Computed values

hafnium tin carbide MAX phase by r2SCAN -> density 11.69 g cm⁻³, E_coh 6.73 eV atom⁻¹, DOS(E_F) 0.375 per eV per atom; vs expt.: density = 11.8 g/cm³